Relaxed structures from a DFT study of C on Sb's site at the Ga core of the 30° Shockley partial in GaSb (F-43m)

They can include metastable forms and reference structures, such as a clean host or a free molecule. Learned potentials proposed many of the starting structures, and made any amorphous part.

The defect in the dipole's cell (CGa288Sb287, net moment 0.9 μB), relaxed in r2SCAN:
576
Lattice="23.1983 -21.2788 1.0439 21.9976 21.2788 -0.9209 0 0 17.3492" pbc="T T T"
Sb 13.513 10.193 -0.392
Ga 16.039 11.063 -0.256
Ga 31.077 11.056 -0.315
Sb 18.608 6.636 -0.194
Sb 26.134 6.616 -0.158
Ga 21.118 7.51 -0.158
Ga 28.629 7.495 -0.21
Sb 28.595 10.147 -0.222
Sb 21.087 10.166 -0.178
Ga 23.594 11.043 -0.17
Sb 16.061 13.73 -0.236
Ga 18.585 14.6 -0.156
Ga 26.094 14.581 -0.167
Sb 23.717 3.08 -0.068
Ga 18.679 3.982 -0.116
Ga 26.209 3.963 -0.098
Sb 23.593 13.7 -0.139
Sb 26.118 17.238 -0.092
Sb 18.647 17.26 -0.078
Ga 21.169 18.155 -0.043
Sb 21.36 -0.451 0.081
Ga 23.854 0.427 0.062
Ga 16.471 0.451 0.069
Sb 14.025 -0.482 0.162
Sb 34.178 -3.742 0.321
Ga 14.041 -3.144 0.31
Ga 29.057 -3.087 0.263
Ga 11.611 -6.827 0.501
Ga 34.197 -6.457 0.5
Sb 11.63 -4.214 0.51
Sb 9.081 -7.589 0.637
Ga 6.606 -3.134 0.768
Ga 36.725 -3.026 0.912
Sb 6.644 -0.456 0.924
Ga 4.206 0.478 1.029
Sb 44.547 -0.453 1.149
Ga 42.059 0.45 1.199
Sb 4.56 3.119 1.29
Sb 36.912 -0.38 1.378
Ga 7.117 3.99 1.362
Sb 7.179 6.653 1.47
Ga 37.3 4.067 1.622
Sb 37.353 6.702 1.658
Ga 9.716 7.51 1.686
Ga 12.248 11.133 1.739
Sb 12.364 3.044 1.836
Sb 34.82 3.231 1.839
Ga 32.345 7.578 1.821
Sb 32.337 10.212 1.836
Sb 14.811 6.64 1.865
Sb 29.901 6.581 1.926
Sb 17.31 10.178 1.926
Sb 10.365 -0.672 2.009
Sb 32.507 -0.432 2.043
Ga 29.973 3.906 1.978
Ga 14.868 3.978 1.96
Sb 22.378 6.623 2.022
Ga 17.33 7.518 1.957
Ga 24.88 7.499 2.012
Sb 24.844 10.153 1.996
Ga 27.344 11.03 1.956
Ga 19.826 11.053 1.987
Sb 19.839 13.712 2.015
Sb 27.332 13.682 1.985
Ga 22.349 14.594 2.04
Sb 19.953 3.091 2.078
Sb 27.473 3.078 2.073
Ga 22.454 3.969 2.09
Sb 22.397 17.252 2.119
Ga 24.905 18.146 2.104
Sb 25.179 -0.455 2.211
Ga 27.683 0.432 2.162
Ga 22.756 -17.268 2.333
Sb 17.627 -0.446 2.299
Ga 12.738 0.439 2.275
Ga 20.119 0.443 2.255
Sb 20.249 -18.169 2.366
Sb 22.828 -14.612 2.42
Ga 25.342 -13.725 2.432
Ga 22.838 -6.638 2.438
Sb 22.778 -3.985 2.374
Ga 17.761 -3.1 2.401
Ga 25.281 -3.106 2.378
Ga 17.847 -13.702 2.491
Sb 17.855 -11.054 2.518
Sb 25.37 -11.067 2.466
Ga 20.355 -10.173 2.469
Ga 27.886 -10.183 2.514
Sb 20.335 -7.52 2.455
Sb 27.883 -7.524 2.49
Ga 15.318 -6.66 2.538
Sb 15.279 -4.006 2.487
Sb 30.372 -3.966 2.466
Ga 32.888 -3.029 2.502
Ga 30.396 -6.623 2.57
Ga 10.336 -3.262 2.616
Ga 34.78 0.702 2.639
Sb 32.942 -11.085 2.676
Ga 12.848 -10.218 2.662
Sb 12.837 -7.577 2.694
Sb 35.462 -7.455 2.708
Ga 7.826 -6.717 2.824
Sb 7.84 -4.074 2.884
Ga 38.001 -6.645 2.966
Sb 38.055 -3.984 3.036
Ga 8.097 0.452 2.99
Ga 40.602 -3.125 3.145
Sb 3.038 -0.463 3.198
Ga 0.565 0.455 3.249
Sb 40.877 -0.47 3.374
Ga 38.42 0.414 3.451
Sb 8.426 3.069 3.517
Sb 38.538 3.097 3.721
Ga 36.111 7.572 3.844
Ga 10.995 3.885 3.927
Sb 10.992 6.579 3.887
Sb 13.51 10.196 3.938
Ga 33.628 4.182 4
Sb 33.592 6.786 3.989
Ga 13.509 7.513 4.003
Ga 31.089 11.062 4.027
Sb 18.601 6.632 4.146
Ga 28.649 7.482 4.105
Sb 28.607 10.141 4.106
Ga 16.037 11.059 4.082
Sb 16.06 13.723 4.099
Sb 16.157 3.097 4.175
Sb 31.22 3.087 4.166
Ga 18.673 3.975 4.227
Ga 26.22 3.963 4.241
Sb 26.149 6.617 4.177
Ga 21.114 7.509 4.183
Sb 21.086 10.167 4.161
Ga 23.595 11.047 4.169
Sb 23.6 13.706 4.199
Ga 18.582 14.593 4.188
Ga 26.107 14.588 4.173
Sb 26.151 17.249 4.246
Ga 31.3 0.413 4.284
Sb 23.73 3.081 4.267
Sb 18.638 17.252 4.27
Ga 21.157 18.148 4.304
Sb 28.834 -0.459 4.405
Sb 21.43 -0.448 4.407
Ga 23.926 0.432 4.383
Ga 16.309 0.451 4.439
Sb 23.991 -18.163 4.493
Ga 26.515 -17.264 4.511
Ga 21.522 -3.101 4.535
Ga 19.019 -17.262 4.556
Sb 19.085 -14.608 4.637
Sb 26.593 -14.607 4.604
Ga 21.586 -13.72 4.599
Sb 21.603 -11.063 4.634
Ga 24.11 -10.181 4.632
Sb 24.094 -7.526 4.617
Ga 19.084 -6.639 4.626
Ga 26.605 -6.65 4.643
Sb 19.028 -3.987 4.566
Sb 26.556 -3.995 4.567
Ga 29.064 -3.106 4.6
Sb 13.805 -0.475 4.554
Ga 29.118 -13.725 4.673
Sb 29.157 -11.061 4.696
Ga 16.61 -10.174 4.698
Sb 16.589 -7.527 4.691
Sb 34.246 -3.874 4.748
Ga 14.014 -3.123 4.651
Sb 14.123 -11.077 4.795
Ga 31.682 -10.174 4.82
Sb 31.699 -7.497 4.761
Ga 11.548 -6.649 4.848
Ga 34.218 -6.558 4.86
Sb 11.525 -3.98 4.862
Sb 9.072 -7.572 4.98
Ga 6.664 -3.148 5.103
Ga 36.813 -3.088 5.214
Sb 6.896 -0.48 5.208
Ga 34.883 0.7 5.165
Ga 4.389 0.449 5.333
Sb 44.525 -0.463 5.526
Sb 37.181 -0.461 5.622
Ga 42.063 0.454 5.586
Sb 4.582 3.107 5.621
Ga 7.128 3.977 5.682
Sb 7.186 6.642 5.797
Ga 37.343 4.076 5.902
Sb 37.368 6.71 5.985
Ga 9.72 7.501 6.018
Sb 34.882 3.199 6.078
Ga 12.252 11.101 6.087
Sb 12.325 3.028 6.19
Sb 14.793 6.635 6.209
Ga 32.35 7.587 6.184
Sb 32.341 10.219 6.189
Ga 14.846 3.964 6.307
Ga 29.951 3.971 6.319
Sb 29.89 6.626 6.288
Ga 17.319 7.511 6.298
Ga 24.888 7.496 6.347
Sb 24.846 10.149 6.332
Sb 17.303 10.173 6.266
Ga 19.822 11.049 6.326
Ga 27.35 11.008 6.293
Sb 27.331 13.664 6.327
Sb 32.753 -0.375 6.445
Sb 19.962 3.091 6.413
Sb 27.471 3.082 6.424
Ga 22.463 3.966 6.426
Sb 22.386 6.62 6.356
Sb 19.837 13.709 6.356
Ga 22.349 14.594 6.377
Ga 24.91 18.154 6.434
Sb 22.401 17.253 6.456
Sb 25.142 -0.458 6.6
Sb 17.669 -0.449 6.57
Ga 20.159 0.443 6.554
Ga 27.627 0.433 6.58
Sb 20.25 -18.162 6.705
Ga 22.757 -17.263 6.677
Sb 22.782 -3.985 6.717
Ga 17.765 -3.102 6.724
Ga 25.288 -3.11 6.721
Sb 22.83 -14.607 6.76
Ga 17.861 -13.696 6.82
Ga 25.34 -13.716 6.773
Sb 25.371 -11.059 6.804
Ga 20.359 -10.17 6.81
Sb 20.334 -7.518 6.799
Sb 27.89 -7.517 6.827
Ga 22.837 -6.639 6.781
Sb 15.283 -4.008 6.807
Sb 30.38 -3.961 6.805
Ga 32.889 -3.013 6.829
Ga 12.576 0.425 6.773
Sb 17.86 -11.049 6.858
Ga 27.889 -10.178 6.854
Ga 15.326 -6.66 6.863
Ga 30.409 -6.626 6.902
Sb 32.94 -11.097 7.016
Ga 12.851 -10.216 6.961
Sb 12.842 -7.577 6.96
Sb 35.468 -7.499 7.074
Ga 10.307 -3.259 7.141
Ga 7.82 -6.731 7.177
Ga 38.003 -6.671 7.31
Sb 7.817 -4.09 7.26
Sb 38.06 -4.01 7.389
Ga 40.597 -3.13 7.496
Sb 3.078 -0.453 7.483
Ga 7.932 0.477 7.494
Ga 0.595 0.454 7.569
Sb 40.825 -0.467 7.746
Sb 10.29 -0.666 7.752
Ga 38.379 0.496 7.795
Sb 8.388 3.09 7.874
Sb 38.529 3.145 8.052
Sb 10.981 6.585 8.233
Ga 36.115 7.582 8.171
Ga 10.975 3.896 8.276
Ga 33.633 4.047 8.275
Sb 33.629 6.693 8.307
Sb 13.504 10.204 8.297
Ga 13.502 7.519 8.351
Ga 16.036 11.057 8.426
Ga 31.081 11.05 8.377
Sb 16.176 3.091 8.506
Sb 31.194 3.109 8.514
Sb 18.607 6.638 8.48
Sb 26.14 6.614 8.524
Ga 21.119 7.509 8.515
Ga 28.64 7.475 8.477
Sb 28.601 10.132 8.46
Sb 21.087 10.165 8.497
Ga 23.594 11.042 8.504
Sb 16.058 13.722 8.45
Sb 23.592 13.699 8.537
Ga 18.582 14.596 8.529
Ga 26.094 14.578 8.506
Sb 23.726 3.078 8.613
Ga 18.68 3.983 8.558
Ga 26.217 3.963 8.587
Sb 26.119 17.236 8.584
Sb 18.643 17.257 8.617
Ga 21.167 18.152 8.645
Sb 28.967 -0.456 8.738
Ga 16.47 0.452 8.74
Ga 31.463 0.474 8.672
Sb 23.997 -18.164 8.83
Ga 26.522 -17.267 8.843
Sb 14.025 -0.482 8.834
Sb 21.385 -0.448 8.767
Ga 23.889 0.428 8.764
Ga 19.032 -17.259 8.899
Sb 26.595 -14.609 8.936
Ga 21.588 -13.718 8.939
Sb 19.014 -3.983 8.905
Sb 26.571 -3.985 8.908
Ga 21.51 -3.1 8.872
Sb 19.086 -14.604 8.975
Ga 29.123 -13.737 9.006
Sb 21.607 -11.062 8.972
Sb 29.155 -11.07 9.033
Ga 16.6 -10.178 9.036
Ga 24.114 -10.178 8.972
Sb 16.574 -7.528 9.032
Sb 24.104 -7.522 8.954
Ga 19.07 -6.637 8.967
Ga 26.615 -6.642 8.981
Ga 14.04 -3.144 8.985
Ga 29.089 -3.11 8.953
Sb 14.1 -11.053 9.131
Sb 31.687 -7.504 9.103
Sb 34.212 -3.889 9.082
Ga 31.678 -10.182 9.159
Ga 11.611 -6.828 9.179
Ga 34.204 -6.574 9.208
Sb 11.629 -4.214 9.186
Sb 9.083 -7.594 9.321
Ga 6.606 -3.133 9.445
Ga 36.765 -3.141 9.549
Sb 6.642 -0.456 9.605
Ga 4.205 0.478 9.716
Sb 37.077 -0.481 9.9
Sb 44.539 -0.458 9.868
Ga 42.048 0.444 9.945
Sb 4.56 3.119 9.97
Ga 7.117 3.989 10.039
Sb 7.177 6.652 10.149
Ga 37.357 4.08 10.26
Sb 37.362 6.712 10.32
Ga 9.715 7.506 10.365
Ga 12.239 11.134 10.443
Ga 34.846 0.689 10.47
Sb 12.363 3.045 10.509
Sb 34.855 3.281 10.495
Sb 14.809 6.641 10.54
Ga 32.369 7.532 10.504
Sb 32.349 10.178 10.518
Ga 14.868 3.979 10.633
Sb 29.905 6.59 10.645
Ga 17.329 7.518 10.634
Sb 17.309 10.178 10.607
Ga 27.343 11.029 10.628
Sb 10.365 -0.672 10.68
Ga 29.97 3.921 10.73
Sb 22.378 6.622 10.695
Ga 24.879 7.499 10.689
Sb 24.844 10.153 10.67
Ga 19.826 11.051 10.663
Sb 19.838 13.71 10.696
Sb 27.334 13.681 10.657
Ga 22.349 14.592 10.716
Sb 19.952 3.09 10.751
Sb 27.477 3.075 10.767
Ga 22.454 3.969 10.765
Sb 22.398 17.249 10.801
Ga 24.906 18.145 10.781
Sb 25.216 -0.453 10.931
Ga 12.737 0.439 10.947
Ga 20.113 0.441 10.925
Ga 27.735 0.435 10.921
Ga 22.757 -17.269 11.017
Sb 22.782 -3.983 11.048
Sb 17.623 -0.449 10.969
Sb 20.246 -18.171 11.051
Sb 22.826 -14.613 11.1
Ga 25.341 -13.725 11.111
Sb 25.37 -11.066 11.144
Ga 20.358 -10.172 11.144
Sb 20.337 -7.519 11.131
Ga 22.841 -6.637 11.116
Ga 17.759 -3.102 11.074
Ga 25.287 -3.106 11.054
Sb 32.592 -0.428 11.065
Ga 17.861 -13.701 11.161
Sb 17.858 -11.054 11.192
Ga 27.887 -10.182 11.191
Sb 27.884 -7.521 11.167
Ga 15.317 -6.664 11.214
Ga 30.399 -6.626 11.245
Sb 15.278 -4.01 11.162
Sb 30.378 -3.965 11.167
Ga 32.915 -3.073 11.216
Ga 12.85 -10.226 11.339
Ga 10.337 -3.261 11.291
Sb 32.936 -11.089 11.36
Sb 12.837 -7.583 11.371
Sb 35.443 -7.449 11.449
Ga 7.826 -6.717 11.501
Sb 7.841 -4.074 11.559
Ga 37.992 -6.657 11.655
Sb 38.035 -3.994 11.742
Ga 8.102 0.454 11.665
Ga 40.579 -3.126 11.834
Sb 3.035 -0.464 11.887
Ga 0.56 0.452 11.952
Sb 40.727 -0.459 12.091
Ga 38.223 0.465 12.176
Sb 8.428 3.07 12.194
Sb 38.504 3.117 12.41
Ga 36.111 7.538 12.523
Ga 10.997 3.885 12.603
Sb 10.992 6.578 12.566
Sb 13.51 10.194 12.626
Ga 33.562 4.058 12.717
Sb 33.61 6.694 12.673
Ga 13.511 7.51 12.682
Ga 31.093 11.052 12.698
Sb 16.155 3.093 12.846
Sb 18.6 6.63 12.82
Ga 28.637 7.506 12.797
Sb 21.087 10.164 12.834
Sb 28.601 10.158 12.786
Ga 23.594 11.045 12.842
Ga 16.035 11.065 12.763
Sb 16.054 13.733 12.79
Ga 26.108 14.588 12.844
Sb 31.193 2.96 12.918
Sb 23.724 3.082 12.943
Ga 18.671 3.973 12.899
Ga 26.215 3.964 12.929
Sb 26.144 6.618 12.854
Ga 21.112 7.507 12.855
Sb 23.603 13.704 12.872
Ga 18.578 14.597 12.864
Sb 26.156 17.248 12.918
Sb 18.627 17.257 12.953
Ga 21.148 18.149 12.98
Sb 21.412 -0.453 13.078
Ga 16.303 0.448 13.109
Ga 23.901 0.432 13.06
Sb 23.991 -18.165 13.176
Ga 19.017 -17.274 13.242
Ga 26.514 -17.261 13.191
Sb 19.023 -3.995 13.239
Sb 26.548 -3.993 13.242
Ga 21.516 -3.106 13.208
Sb 13.8 -0.477 13.226
Sb 28.973 -0.46 13.157
Sb 19.07 -14.618 13.318
Sb 26.592 -14.604 13.282
Ga 21.576 -13.726 13.278
Sb 21.598 -11.069 13.311
Ga 24.107 -10.182 13.31
Sb 24.097 -7.527 13.294
Ga 19.078 -6.648 13.302
Ga 26.609 -6.646 13.324
Ga 14.014 -3.125 13.325
Ga 29.053 -3.109 13.305
Ga 29.117 -13.721 13.352
Sb 29.154 -11.055 13.375
Ga 16.602 -10.192 13.375
Sb 16.584 -7.541 13.367
Sb 31.684 -7.49 13.445
Sb 14.115 -11.104 13.471
Ga 31.678 -10.171 13.503
Ga 11.548 -6.651 13.523
Sb 11.525 -3.981 13.537
Sb 34.166 -3.785 13.517
Ga 31.536 0.279 13.528
Ga 34.17 -6.501 13.595
Sb 9.075 -7.579 13.652
Ga 6.667 -3.146 13.775
Ga 36.75 -3.089 13.904
Sb 6.908 -0.479 13.882
Ga 4.405 0.45 14.005
Sb 44.466 -0.46 14.205
Sb 36.8 -0.432 14.309
Ga 41.981 0.449 14.282
Sb 4.588 3.108 14.295
Ga 7.131 3.981 14.358
Sb 7.189 6.647 14.473
Ga 37.286 3.992 14.624
Sb 37.321 6.648 14.676
Ga 9.721 7.506 14.696
Ga 12.248 11.116 14.766
Ga 34.339 0.471 14.924
Sb 12.324 3.027 14.867
Sb 34.783 3.106 14.859
Sb 14.797 6.626 14.883
Ga 32.355 7.559 14.854
Sb 17.307 10.172 14.94
Sb 32.344 10.197 14.854
Ga 14.848 3.957 14.98
Ga 29.949 3.984 15.018
Sb 22.38 6.622 15.03
Sb 29.882 6.632 14.961
Ga 17.32 7.509 14.971
Ga 24.881 7.499 15.02
Sb 24.843 10.152 15.006
Ga 19.824 11.048 14.998
Ga 27.342 11.024 14.968
Sb 19.841 13.708 15.026
Sb 27.328 13.675 15.001
Ga 22.352 14.593 15.047
Sb 19.955 3.09 15.086
Sb 27.47 3.072 15.097
Ga 22.455 3.968 15.099
Sb 22.404 17.251 15.124
Ga 24.913 18.153 15.103
Sb 17.655 -0.453 15.242
C 32.574 -0.398 15.233
Ga 20.139 0.441 15.222
Sb 25.12 -0.464 15.259
Ga 27.605 0.413 15.251
Sb 20.238 -18.169 15.393
Ga 22.75 -17.262 15.354
Sb 22.827 -14.604 15.437
Ga 25.342 -13.705 15.449
Sb 22.77 -3.995 15.391
Ga 17.762 -3.106 15.398
Ga 25.273 -3.115 15.395
Ga 32.779 -2.463 15.416
Ga 12.578 0.425 15.449
Ga 17.823 -13.737 15.503
Sb 17.84 -11.081 15.535
Sb 25.382 -11.044 15.48
Ga 20.341 -10.189 15.485
Ga 27.903 -10.145 15.532
Sb 20.324 -7.533 15.474
Sb 27.92 -7.474 15.505
Ga 15.323 -6.666 15.537
Ga 22.827 -6.649 15.456
Sb 15.281 -4.013 15.481
Sb 30.425 -3.858 15.486
Ga 12.849 -10.226 15.636
Sb 12.841 -7.586 15.632
Ga 30.448 -6.55 15.587
Sb 32.941 -11.091 15.694
Sb 35.461 -7.477 15.759
Ga 7.82 -6.728 15.845
Ga 10.308 -3.257 15.816
Sb 7.819 -4.088 15.932
Ga 37.99 -6.629 15.991
Sb 38.021 -3.962 16.094
Sb 3.082 -0.454 16.142
Ga 40.566 -3.116 16.169
Ga 0.601 0.455 16.216
Ga 7.937 0.479 16.168
Sb 10.293 -0.665 16.429
Sb 40.669 -0.446 16.415
Ga 38.155 0.483 16.526
Sb 8.39 3.091 16.548
Sb 38.497 3.126 16.771
Ga 31.57 0.297 16.904
Sb 10.984 6.585 16.906
Ga 36.1 7.57 16.863
Ga 10.975 3.897 16.954
Ga 33.581 4.065 17.03
Sb 33.609 6.702 17.003
Ga 13.506 7.512 17.021
Sb 31.198 2.99 17.127
Sb 16.175 3.089 17.182
Sb 28.995 -0.444 17.35
Sb 24.001 -18.163 17.499
Ga 26.524 -17.263 17.512
Ga 21.504 -3.103 17.546
Ga 19.006 -17.268 17.578
Sb 26.599 -14.604 17.607
Ga 21.575 -13.724 17.614
Sb 21.602 -11.068 17.646
Ga 24.11 -10.181 17.645
Sb 24.101 -7.525 17.627
Ga 19.065 -6.641 17.641
Sb 19.009 -3.987 17.579
Sb 26.556 -3.988 17.581
Sb 19.07 -14.613 17.656
Ga 29.127 -13.727 17.679
Sb 29.163 -11.056 17.706
Ga 16.593 -10.184 17.712
Sb 16.57 -7.533 17.706
Ga 26.611 -6.642 17.655
Sb 14.095 -11.062 17.807
Ga 31.685 -10.157 17.831
Sb 31.705 -7.472 17.778
